## ordered In0.5Al0.5N (space group Pna21)
r2SCAN+rVV10 results
volume: 12.7 Å³ per atom

## Zr2AlN (space group P63/mmc)
r2SCAN meta-GGA results
volume: 16.4 Å³ per atom

## Sn4Cd8TiGe3P16 (space group I-4)
r2SCANh results
volume: 23.9 Å³ per atom

## PdNiSi2 (space group P21/m)
r2SCAN meta-GGA results
volume: 13.4 Å³ per atom

## Pb3Au2Ca3 (space group P-62m)
r2SCAN meta-GGA results
volume: 26.6 Å³ per atom

## AlCu3Ni4 (space group I4/mmm)
r2SCAN meta-GGA results
volume: 11.1 Å³ per atom

## GaSc3C (space group Pm-3m)
r2SCAN meta-GGA results
volume: 17.8 Å³ per atom

## Zn4MoZr5 (space group P4/mmm)
r2SCAN meta-GGA results
volume: 18.5 Å³ per atom

## ZrCu4S4 (space group I-42m)
r2SCAN meta-GGA results
volume: 18.5 Å³ per atom

## Cu2Mg2Ca (space group Cmmm)
r2SCAN meta-GGA results
volume: 20.1 Å³ per atom

## Pt17SiO36 (space group P-3m1)
optB86b-vdW results
volume: 11.7 Å³ per atom

## Si2Te (space group P-1)
r2SCAN+U+rVV10 results
volume: 25.5 Å³ per atom